Calculated properties

Hole carriers in ordered GeTe$_{0.5}$Se$_{0.5}$ (#160) was studied in r2SCAN + spin-orbit coupling (remark: The undoped crystal's own electrons and holes change the coefficient by 10 μV/K or more up to 10¹⁸ per cm³ at 300 K, up to 10¹⁹ at 600 K and up to 10²⁰ at 900 K, and the second set's often at heavier doping and lower temperature too. Those values, of which some even have their sign reversed, hang on the gap, and on giving electrons and holes the same relaxation time. r2SCAN usually makes a gap too narrow. HSE06 gives these bands a gap of 0.30 eV), where its Seebeck coefficient at 600 K and a carrier concentration of 1e+18 cm⁻³ equals -77 μV/K, its Seebeck coefficient at 600 K and a carrier concentration of 1e+19 cm⁻³ equals 30 μV/K, its Seebeck coefficient at 600 K and a carrier concentration of 1e+20 cm⁻³ equals 128 μV/K and its Seebeck coefficient at 600 K and a carrier concentration of 1e+21 cm⁻³ equals 45 μV/K.